Computed values

With r2SCAN, we obtain for the (010) surface of HfMoAs4 (Cm, #8) (6.7-Å-thick slab) (remark: doubtful: it includes the strain energy of another functional's geometry) a surface energy γ of 1.53 J m⁻².
With PBEsol, we obtain for the (001) surface of Nb5Te4 (I4/m, #87) (3.6-Å-thick slab) a surface energy γ of 1.33 J m⁻².
With PET-OMat-S (machine-learned potential), we obtain for the (100) surface of epsilon-Cu3Sn (Pmmn, #59) (8.5-Å-thick slab) a surface energy γ of 0.96 J m⁻².
With MS2, we obtain for the (0001) surface of Li3Ga2 (R-3m, #166) (4.6-Å-thick slab) (remark: doubtful: it includes the strain energy of another functional's geometry) a surface energy γ of 0.79 J m⁻².